| Formula | Space group | Theory | Electronic density of states near the Fermi level (within about 0.4 eV) [states/eV per atom] |
|---|---|---|---|
| NbSnTeS2Se | Cm | r2SCAN+D3(BJ) | 0.363 |